DFT results

Calculations on a sheet of ZrSn₂S₃Se₃ with r2SCAN yield an E_vac − E_CBM of 5.7 eV.
With LDA, we obtain for Au₂WS₄ (C2/m) (remark: doubtful: it includes the strain energy of another functional's geometry) an E − E(P4̄2m ordering) of 93.77 meV atom⁻¹.
Calculations on MgS (P6₃mc) (+2.4% (0001) biaxial strain, out-of-plane dimension fixed) with PBE+D3 yield a calculated band-gap energy of 3.1 eV.
With PBE, we obtain for Pd₄AuCuSn₂ (Amm2) an electronic DOS in a window of about ±0.2 eV centered on the Fermi energy of 0.405 states/eV per atom.
Calculations on In₃GaTe₂Se₂ (F222) with PBE yield an atomic volume of 30 Å3/atom.
With PBE, we obtain for Cu₂NF (P4̄m2) (under biaxial strain of -2.4% in the (001) plane) an out-of-plane strain normal to (001) of 1.771 %.
Calculations on rutile SnO₂ (P4₂/mnm) (under biaxial strain of +0.8% in the (001) plane) with HSE06@PBE yield a calculated band-gap energy of 2.6 eV. In the lab, SnO2 (P42/mnm) shows a band gap of 3.7 eV (n-type).
With SevenNet-l3i5+D3(BJ) (machine-learned potential), we obtain for H₄MgZnO₄ (C2/m) a formation energy of -1.5 eV atom⁻¹.
Calculations on CoRhAl₂ (P4/mmm) with PET-OMat-S (machine-learned potential) (remark: without LO-TO splitting) yield a highest phonon wavenumber at q = 0 (without LO–TO splitting) of 403 1/cm.
With SevenNet-l3i5 (machine-learned potential), we obtain for Cd2HgZnS4 (P3m1) (-2% uniaxial strain along [11-20]) an energy relative to the unstrained structure of 1.357 meV atom⁻¹ and a tension-positive uniaxial stress of -0.875 GPa.
Calculations on BaSnS₃ (P6₃/mmc) with PET-OMAD-S (machine-learned potential) yield a formation energy of -1.1 eV atom⁻¹.
With PBE+U, we obtain for HoEuGa₆ (P6₃/mmc) an atomic volume of 20 Å3/atom.